[DFT-r2SCAN] rhombohedral GaIn4As5 (space group #166): volume = 22.2 Å³ per atom